Calculated properties

At the ωB97X-D3(BJ) level, gaseous Si(OH)(OMe)3⁺ (doublet, cation of: hydroxytrimethoxysilane) shows a shortest centre–ligand Si–O bond distance of 1.579 Å, a longest Si–O distance from the central atom to a ligand of 1.780 Å, a smallest angle between two Si–O bonds at the same Si atom of 96 ° and a ∠(O–Si–O)_max of 118 °.
At the PBEsol on HSE06 geometries level, the Mn_Hf defect in baddeleyite-type HfO2 (charge +2, spin 5/2, about C1 symmetry, nucleus: Hf with 7 O at 2.02 to 2.29 Å, 3.89 Å from the atom with the most spin) shows a spin density integrated over the atom's Voronoi cell of -0.015 electrons.